Simulation summary

Task: estimate the LAK on r2SCAN geometries result for the 24 Ga atoms in amorphous InGaZnO4 with a low mass density of 5.53 g cm⁻³ (pristine, quenched model 7) (remark: such values missed their lab check; a learned potential made the glass).
Answer: avg. ⁷¹Ga QCC magnitude (C_Q, all sites) 17.6 MHz, mean absolute ⁷¹Ga C_Q of the 18 GaO4 sites 17.9 MHz and mean absolute ⁷¹Ga C_Q of the 5 GaO5 sites 13.9 MHz

Task: estimate the r2SCAN+rVV10 result for the reaction Si-O + HF → Si-F + H-O of one molecule with one Si-O bond in compacted amorphous SiO2 (attack on Si bonded to 4 O, cleaving one typical 1.63 Å bond to O that bridges 2 Si at 131°) (remark: barely checked against measurements; the glass is a bond-switching model; probably about 0.2 eV too low, to judge by coupled cluster on molecules; the highest of 2 saddles).
Answer: transition state energy ETS (referenced to the free gas and pristine glass) 1.00 eV and activation energy relative to the molecule's lowest-energy state next to the bond 1.42 eV